First-principles data

Within PET-OMAD-S (machine-learned potential), SrYScTe4 (No. 10) (+0.8% biaxial strain in the (001) plane) is found to have a lowest q = 0 optical phonon frequency ν_opt (minus sign if imaginary) of 46.18 1/cm. Within hybrid DFT (HSE06), Pt4Sb (No. 87) is found to have a lowest q = 0 optical phonon frequency ν_opt (minus sign if imaginary) of 62.35 1/cm. Within DFT (PBEsol), BaRuSb (No. 129) is found to have a lowest q = 0 optical phonon frequency ν_opt (minus sign if imaginary) of 76.70 1/cm. Within DFT (PBEsol), PtPdTl (No. 12) is found to have a lowest q = 0 optical phonon frequency ν_opt (minus sign if imaginary) of 68.59 1/cm.